{"compound": "HgCd3Te4", "space_group": "P-43m", "method": "r2SCAN+rVV10", "energy of formation [eV per atom]": -0.42}
{"compound": "beta-NaFeO2-type ZnGeN2", "method": "r²SCAN", "energy of formation [eV per atom]": -0.34}
{"compound": "CaMo0.75Fe0.25O3", "space_group": "No. 62", "system": "substitutionally disordered alloy", "method": "r2SCAN+U", "remark": "One of its two starts of the spins gave no result, and may have been far lower, so its energies are only upper limits", "energy of formation [eV per atom]": -2.59}
{"compound": "Ti0.75V0.25Al3", "space_group": "No. 139", "system": "substitutionally disordered alloy", "method": "r²SCAN", "energy of formation [eV per atom]": -0.40}